Q: What does RPBE ΔSCF on r2SCAN+rVV10 geometries give for a C atom (in a molecule with no bond to the surface; bonded to 2 H, O and C) of intact adsorbed SiMe3(OEt) on Ru(0001) with a quarter monolayer of atomic oxygen adsorbed at hcp hollows in a (2×2) arrangement (adsorbate coverage of 0.99 per nm²) (remark: not checked against measurements)?
A: The core-level C 1s binding-energy shift (relative to C bonded to 2 H, O and C in gaseous SiMe3(OEt), after adding the adsorbate-free surface's work function) is -0.61 eV.